Simulation summary

Calculations on O vacancy in Ac2O3 (P-3m1) with the study of a defect in DD-RSH-CAM (on r2SCAN's structures) yield an anion vacancy donor level below the conduction band minimum (DD-RSH-CAM) of 1.14 eV, a DD-RSH-CAM acceptor transition level of the defect relative to the valence band maximum of 5.48 eV and a deepest defect level from the nearest band edge (DD-RSH-CAM) of 1.88 eV.